At the r²SCAN level, the (001) surface of Pd8InGa2 (Immm) (12.1 Å film) shows a density of states within about 0.2 eV of the Fermi energy of 0.342 states/eV per atom.

At the AM05 level, ScU3Co6Ge2 (P3m1) shows a total magnetic moment per atom of 0.09 μ_B/atom.

At the r²SCAN level, F substituting for C in rock-salt HfC (Fm-3m) (1 in 16) shows an a-axis length of 4.649 Å, an average distance from the dopant site to its 6 nearest neighbors of 2.454 Å and a ΔV_atom/V_atom of 0.533 %.

According to r²SCAN, MnCrVGe(110) surface (F-43m) (8.1 Å thick layer) (remark: doubtful) has a calculated band gap of 0.00 eV.

According to PBEsol+D3, Au substituting for Mg (site 1 of 2) in MgS2O7 (P-1) (1 in 4) has a net spin magnetisation per cell of 1 Bohr magnetons and a maximum local spin moment of 0.558 Bohr magnetons.

According to r²SCAN, AlZn3Sr2 (P-6m2) has a heat of formation of -0.25 eV/atom.

According to HSE03, the (110) surface of Ta2CN (Cmc21) (4.1 Å film) (remark: doubtful: it includes the strain energy of another functional's geometry) has an E_surf of 2.82 J/m².

At the r²SCAN level, Al4NiAg2Ir (Fmm2) shows an a-axis length of 6.077 Å, a lattice constant b of 6.067 Å, a c-axis lattice parameter of 12.34 Å, a crystallographic density Dx of 8.389 g/cm3, a mean nearest-neighbour (NN) spacing of 2.602 Å and a mean Ag–neighbor distance (12 nearest neighbors) of 2.775 Å.

According to HSE06, a Ga dopant on a Sn site (Ga_Sn) in BiSn4La3 (I4/mcm) (1 out of 16) has an energy of substitution of -0.12 eV.

At the LDA level, La4CaTe5 (I4/mmm) shows a density of states within about 0.4 eV of the Fermi energy of 0.490 states/eV per atom.

At the PBEsol level, CoMn3 (I4/mmm) (remark: doubtful) shows a total magnetic moment per atom of 0.12 μ_B/atom.

According to vdW-DF3-opt2, GaZr4Si(101) surface (P4/mcc) (8.3 Å thick layer) has a density of states within about 0.2 eV of the Fermi energy of 0.983 states/eV per atom.

According to r²SCAN, InAl2As3 (P1) has an a-axis length of 4.112 Å, a lattice constant b of 7.130 Å and a c-axis lattice parameter of 10.88 Å.

According to PBEsol, TlKMg2Cs2Te4 (Cm) (remark: doubtful) has a hole conductivity effective mass (directional harmonic mean) of 0.675 m₀.

At the PET-OMat-S (machine-learned potential) level, CuLa3 (Pnma) shows a heat of formation of -0.07 eV/atom.

At the r2SCAN+D4 level, the neutral N vacancy (V_N) (next to 2 Ga and 2 In) in ordered In0.2Ga0.8N (Imm2) (supercell size: 30 atoms, reference: pure elements) (remark: doubtful: it includes the strain energy of another functional's geometry) shows a ΔEf of 2.82 eV.

At the PBEsol level, Sn4Au2Ni (C2/m) shows a heat of formation of -0.23 eV/atom.

According to AM05, Sr4Zn2SbP3 (Cm) has a hole conductivity effective mass (directional harmonic mean) of 0.377 m₀.

According to PBEsol, a vanadium dopant on a Co site in cubic Laves phase Co2Nb (1 out of 16) (remark: doubtful: two programs disagree under PBEsol) has a 589 nm reflectivity of 55.72 %, an Im(ñ) at 589 nm of 3.344 and an Im(ñ) at 193 nm of 2.366.

At the OFR2 level, Fe4Al3 (I4/mmm) shows a density of states within about 0.2 eV of the Fermi energy of 0.447 states/eV per atom, a spin polarisation near the Fermi level of 4.08 % and a maximum local spin moment of 2.417 Bohr magnetons.

At the HSE06 level, AlInCu2S4(100) surface (I-42m) (10.8 Å thick layer) shows a calculated band gap of 1.72 eV.

According to r²SCAN, a W dopant on a Ti site (W_Ti) (site 2 of 3) in Al9Mo3Ti4 (P4/mmm) (1 out of 8) has a density of states within about 0.4 eV of the Fermi energy of 0.556 states/eV per atom.

At the r2SCAN+rVV10 level, AlRu2P(100) surface (Cmcm) (6.1 Å thick layer) (remark: doubtful) shows a density of states within about 0.2 eV of the Fermi energy of 0.601 states/eV per atom.

According to r2SCAN+rVV10, V2OH2F2 (C2/c) has a heat of formation of -1.82 eV/atom.

According to PBEsol, Au2ScSi(001) surface (Cmcm) (13.9 Å thick layer) has a vacuum work function of 4.82 eV.

At the r²SCAN level, Nd2CN2O2 (P-3m1) shows a total magnetic moment per atom of 0.86 μ_B/atom.

According to r²SCAN, AlZnLa(110) surface (Pnma) (7.9 Å thick layer) has a density of states within about 0.2 eV of the Fermi energy of 0.689 states/eV per atom.

According to r2SCAN+rVV10, Br substituting for S (site 1 of 2) in a sheet of ZrTiSnS6 (1 in 24) has an energy of substitution of -0.63 eV.

At the r2SCAN+rVV10 level, Ir2Fe(001) surface (C2/m) (12.1 Å thick layer) (remark: not the ground state) shows a density of states within about 0.2 eV of the Fermi energy of 0.971 states/eV per atom, a spin polarisation near the Fermi level of -4.35 % and a maximum local spin moment of 3.367 Bohr magnetons.

According to r2SCAN+SOC, Zr5Hf2C7 (R-3m) has a density of states within about 0.4 eV of the Fermi energy of 0.135 states/eV per atom.

At the HLE16 level, a 2D sheet of HgSe (Pnma) (1 monolayer) shows an ionization energy of 6.78 eV. When HgSe (F-43m) is measured, the ionisation energy is 5.8 eV (photoelectric threshold).

According to PBEsol+DMFT, a film with its surfaces parallel to the (010) planes of NiSrF4 (slab thickness of about 7 Å, surface indexed in the ordered cell) (remark: not the ground state) has a largest paramagnetic-state d-shell local moment at long times of 1.928 Bohr magnetons and a maximum short-time (τ = 0) d-shell moment of 1.946 Bohr magnetons.